Calculations on silver substituting for iridium (12-fold site) in tetragonal Ir3HfY2 [P4/mmm, No. 123] (1-in-27 replacement) with DFT (r2SCAN) yield a lattice constant a of 3.266 Å, a lattice constant c of 10.79 Å, a mean distance from the doped site to its 12 nearest neighbours of 3.077 Å and a change in volume per atom of 0.480 %.
Calculations on orthorhombic Re6V5Si [Cmmm, No. 65] with DFT (r2SCAN) yield a lattice constant a of 4.265 Å, a lattice constant b of 12.79 Å, a lattice constant c of 6.023 Å, a density of 14.15 g/cm³, a mean distance to the nearest neighbour of 2.599 Å and a mean distance from V to its 8 nearest neighbours of 2.609 Å.
With DFT (r2SCAN), we obtain for rhombohedral WRaF6 [R-3m, No. 166] a lattice constant a of 7.854 Å and a lattice constant c of 7.045 Å.
With DFT (r2SCAN), we obtain for tin substituting for phosphorus (site 3 of 3) in triclinic Na2Ge3P3 [P-1, No. 2] (1-in-18 replacement) (remark: doubtful: the k-mesh, or the interpolation on it, may be too coarse) a lattice constant a of 3.600 Å, a lattice constant b of 9.095 Å and a mean distance from the doped site to its 3 nearest neighbours of 2.749 Å.
Calculations on titanium substituting for aluminum in trigonal AlCo2Si2 [P-3m1, No. 164] (1-in-6 replacement) with DFT (r2SCAN) yield a lattice constant a of 3.908 Å, a lattice constant c of 4.591 Å, a mean distance from the doped site to its 6 nearest neighbours of 2.378 Å and a change in volume per atom of 0.907 %.
With DFT (r2SCAN), we obtain for gold substituting for platinum (next to 8 Ni and 4 Pt) in orthorhombic Ni5Pt3 [Cmmm, No. 65] (1-in-12 replacement) a lattice constant a of 7.227 Å, a lattice constant b of 7.481 Å, a lattice constant c of 3.733 Å, a mean distance from the doped site to its 12 nearest neighbours of 2.665 Å and a change in volume per atom of 0.527 %.
With DFT (r2SCAN), we obtain for In substituting for Sr in Sr2CrTaO6 [I4/m] (1 in 8) (remark: not the ground state) a lattice constant a of 5.552 Å, a lattice constant c of 7.917 Å, a mean distance from the doped site to its 12 nearest neighbours of 2.796 Å and a change in volume per atom of -0.357 %.
With DFT (PBEsol), we obtain for fluorine substituting for oxygen (5-fold site) in orthorhombic AlGdO3 [Imma, No. 74] (1-in-24 replacement) a lattice constant a of 5.244 Å, a lattice constant b of 7.447 Å, a lattice constant c of 5.289 Å, a mean distance from the doped site to its 2 nearest neighbours of 2.024 Å and a change in volume per atom of 0.842 %.
With DFT (r2SCAN), we obtain for tetragonal Sn2NiPd [P4mm, No. 99] a lattice constant a of 3.651 Å, a lattice constant c of 5.386 Å, a density of 9.310 g/cm³, a mean distance to the nearest neighbour of 2.641 Å and a mean distance from Pd to its 10 nearest neighbours of 2.886 Å.
With DFT (r2SCAN), we obtain for scandium substituting for zinc in LN-type TiZnO3 (1-in-8 replacement) a lattice constant a of 5.112 Å, a lattice constant c of 13.75 Å, a mean distance from the doped site to its 6 nearest neighbours of 2.117 Å and a change in volume per atom of 0.731 %.
Calculations on Pt substituting for Ni (site 1 of 2) in Mg2Ni3O8 [C2/m] (1 in 6) with hybrid DFT (HSE06) yield a lattice constant a of 9.960 Å, a lattice constant b of 5.568 Å, a lattice constant c of 4.865 Å, a mean distance from the doped site to its 6 nearest neighbours of 1.989 Å and a change in volume per atom of 3.406 %.
Calculations on gold substituting for iridium (next to 6 Ir, 2 Ru and 5 Si) in orthorhombic Ir3RuSi2 [Pmc21, No. 26] (1-in-12 replacement) with DFT (r2SCAN) yield a lattice constant a of 3.971 Å, a lattice constant b of 7.633 Å, a lattice constant c of 5.334 Å, a mean distance from the doped site to its 13 nearest neighbours of 2.775 Å and a change in volume per atom of 1.115 %.